DFT results

Calculations on a silicon monovacancy near the interface of SiO$_{2}$ with the (110) face of silicon (1.0 Å into the Si from interface 1, at a site bonded to 1 O + 3 Si) with HISS (remark: one site in one model; includes a wider rearrangement of the stack; the same calculation in HSE06 missed its lab check) yield a transition level above valence band of Si (+1/0) of 0.39 eV and a transition level above valence band of Si (0/-1) of 1.30 eV.
With TASK, we obtain for V_N + O near the Si$_{3}$N$_{4}$/Si(001) interface (0.1 Å into the Si from interface 1) (remark: one site in one model; one charge is only metastable; the same calculation in HSE06 missed its lab check) a transition level above valence band of Si (0/-1) of 1.05 eV.